orthorhombic Y₄As₃Sb (space group #65) was studied in PET-MAD-S 1.6 (machine-learned potential), where its energy of formation equals -1.70 eV/atom.

monoclinic Na₄RbI₅ (space group #12) was studied in HSE03, where its calculated smallest direct gap equals 4.321 eV.

A neutral vacant O site (next to 2 Fe and 2 Ni) in inverse spinel Fe₂NiO₄ (space group #74) (28-atom supercell) was studied in r²SCAN, where its net spin moment of the cell equals 46 μB and its largest spin moment on one atom equals 4.074 μB.

Within GGA-PBEsol, tetragonal Co₄Ir₂TaTi (space group #99) is found to have a density of states within about 0.4 eV of the Fermi level of 1.027 states/eV per atom.